Computed values

We ran r2SCAN+rVV10 on a single Ru adatom on bare monoclinic HfO2(-111) (remark: the adatom is metastable, as it's lower once it enters or rearranges the surface) and found that its shortest adatom–O bond length at the global-minimum site is 2.02 Å, its height above the topmost atom of the clean surface at the most stable adsorption site is 0.32 Å, its q_Bader at the most stable adsorption site is 0.23 e and its adatom local spin magnetic moment, magnitude, by Hirshfeld analysis at the energetically most favourable site is 1.69 μB. We ran r2SCAN+rVV10 on an isolated Na adatom on siloxane-terminated α-quartz SiO2(0001) and found that its shortest adatom–O bond length at the global-minimum site is 2.57 Å, its height above the topmost atom of the clean surface at the most stable adsorption site is 1.76 Å, its q_Bader at the most stable adsorption site is 0.34 e and its adatom local spin magnetic moment, magnitude, by Hirshfeld analysis at the energetically most favourable site is 0.60 μB.